Computed values

(2×1) Si(001) with H termination everywhere else, gain peak (mostly the symmetric Ge-H stretch of GeH3 bonded to Si) in the infrared difference spectrum (after less before, reacting groups only, field normal to the surface, 20 cm-1 line width) of the step Ge2H6(g) → GeH3* + GeH3* (at neighbouring atoms of two dimers in one row (bare Si and bare Ge)), 2.4 nm² surface cell; r2SCAN+rVV10 (remark: not checked against measurements; this method's intensities are noisy on Si and Ge, and weak ones by twofold or more; the product may have lower forms); IR intensity increase ΔI per cell, as one line of the same peak height: 52 km/mol
SiO2(101) (α-cristobalite, 4.9 single silanols/nm²), gain peak (mostly the O-H stretch of hydrogen-bonded OH bonded to Si) in the infrared difference spectrum (after less before, reacting groups only, field normal to the surface, 20 cm-1 line width) of the step Hf-O-H* + SiH3(NiPr2) → Hf-O-SiH3* + HNiPr2 (earlier: HfCl4 binds at O-H and loses Cl as HCl, then H2O replaces the grafted group's Cl with OH, releasing HCl (three times)), 1.6 nm² surface cell; r2SCAN+rVV10 (remark: not checked against measurements; the product may have lower forms); IR intensity increase ΔI per cell, as one line of the same peak height: 250 km/mol
β-Si3N4(0001) with 6.0 NH2/nm² and 6.0 NH/nm², gain peak (mostly the N-H stretch of hydrogen-bonded NH bonded to two Si) in the infrared difference spectrum (after less before, reacting groups only, field normal to the surface, 20 cm-1 line width) of the step N-HfCl3* + NH3 → N-HfCl2(NH2)* + HCl (earlier: HfCl4 binds at N-H and loses Cl as HCl), 1.5 nm² surface cell; r2SCAN+rVV10 (remark: not checked against measurements; the product may have lower forms); IR intensity increase ΔI per cell, as one line of the same peak height: 40 km/mol
hydroxylated (-111) surface of monoclinic HfO2 with 2.3 terminal OH/nm² and 2.3 bridging OH/nm², gain peak (mostly the O-H stretch of hydrogen-bonded OH bonded to two Hf; the highest in wavenumber of 3 such) in the infrared difference spectrum (after less before, reacting groups only, field normal to the surface, 20 cm-1 line width) of the step (O)2HfCl2* + H2O → (O)2HfCl(OH)* + HCl (earlier: HfCl4 binds at O-H and loses Cl as HCl, then the grafted group loses Cl as HCl to another O-H), 1.3 nm² surface cell; r2SCAN+rVV10 (remark: not checked against measurements; the product may have lower forms); IR intensity increase ΔI per cell, as one line of the same peak height: 14 km/mol
surface-hydroxylated α-Al2O3(0001) with bridge-bonded OH at an areal density of 15.3 nm⁻², gain peak (mostly the antisymmetric C-H stretch of CH3 bonded to C; the lower in wavenumber of 2 such) in the infrared difference spectrum (after less before, reacting groups only, field normal to the surface, 20 cm-1 line width) of the step O-H* + Hf(MeCp)2Me(OMe) → O-Hf(MeCp)2(OMe)* + CH4, 1.4 nm² surface cell; r2SCAN+rVV10 (remark: not checked against measurements; the product may have lower forms); IR intensity increase ΔI per cell, as one line of the same peak height: 14 km/mol
AlN(10-10) slab with a single H adsorbed on every top-layer N and a single NH2 on every top-layer Al, gain peak (mostly the C-H stretch of CH2 bonded to C and N; the lower in wavenumber of 2 such) in the infrared difference spectrum (after less before, reacting groups only, field normal to the surface, 20 cm-1 line width) of the step N-H* + Hf(NEtMe)4 → N-Hf(NEtMe)3* + HNEtMe, 0.9 nm² surface cell; r2SCAN+rVV10 (remark: not checked against measurements; noisy force constants; the product may have lower forms); IR intensity increase ΔI per cell, as one line of the same peak height: 68 km/mol